First-principles data

## CuCo3 intermetallic [P-6m2]
PBE results
magnetic moment: 1.18 μB per atom

## CrCoS2I2, two-dimensional crystal
optB88-vdW results
magnetic moment: 0.50 μB per atom

## ordered FeSe0.5Te0.5, two-dimensional crystal
PBEsol results
magnetic moment: 0.90 μB per atom

## cesium thallium manganese oxide (Cs2Tl2MnO4) [P2_1/m]
PBE+U results
magnetic moment: 0.33 μB per atom

## CrFeNi2 intermetallic [Pmmm]
PBE results
magnetic moment: 0.00 μB per atom

## VF3 [R-3c]
PBE results
magnetic moment: 0.50 μB per atom

## bismuth cobalt aluminum oxide (Bi2CoAlO6) [Pmm2]
LDA+U results
remark: not the ground state
magnetic moment: 0.40 μB per atom

## IrCo5 intermetallic [C2/m], +0.5% strain applied along the [100] axis
LDA (VWN) results
magnetic moment: 1.22 μB per atom

## titanium vanadium sulfide (TiVS4) [P-3m1]
PBE+D3(BJ) results
magnetic moment: 0.11 μB per atom

## MnP-type CrAs
PBEsol results
magnetic moment: 0.00 μB per atom
experimental value: CrAs (zincblende, F-43m): saturation moment per atom 1.5 μB (film, 300 K, epitaxial on GaAs(001), field in plane, SQUID magnetometry)

## titanium vanadium oxide (Ti3VO6) [R3]
rev-vdW-DF2 results
magnetic moment: 0.09 μB per atom

## Fe2Co4InAl [R-3m]
PBE results
magnetic moment: 1.26 μB per atom

## Fe3B2O6 [Pnnm]
PBE+U results
magnetic moment: 0.00 μB per atom

## ScHfFe4 intermetallic [F-43m]
rev-vdW-DF2 results
magnetic moment: 0.94 μB per atom

## bismuth vanadium telluride (BiVTe3), two-dimensional crystal, cell parameters taken from BiSbTe3
HSE03 results
magnetic moment: 0.40 μB per atom

## Cu2As2O7 [C2], +1% (100) biaxial strain
PBE results
remark: not the ground state
magnetic moment: 0.16 μB per atom

## VS2, sheet, on the lattice of MoS2
HSEsol results
magnetic moment: 0.33 μB per atom

## L10 PdFe [P4/mmm], under 10 GPa
WC results
magnetic moment: 1.61 μB per atom
experimental value: PdFe (disordered fcc, Fm-3m) at ambient pressure: saturation moment per atom 1.5 μB (298 K, atomically disordered)

## CrSe2 [P-3m1], +1.5% biaxial strain in the (0001) plane
r2SCAN results
magnetic moment: 0.77 μB per atom

## titanium manganese oxide (TiMnO4) [Pmn2_1]
HSE06 results
remark: not the ground state
magnetic moment: 0.50 μB per atom

## TiIn intermetallic [Pm-3m], cell parameters taken from HfIn
vdW-DF-cx results
magnetic moment: 0.36 μB per atom

## Mn2GaAl [Pmmm], spins alternating (001) planes
RPBE results
magnetic moment: 0.00 μB per atom

## holmium arsenide (HoAs) [Fm-3m], +3% (110) biaxial strain
PBE results
remark: not the ground state
magnetic moment: 1.91 μB per atom

## lanthanum titanium oxide (La3TiO6) [P-62m]
SCAN results
magnetic moment: 0.07 μB per atom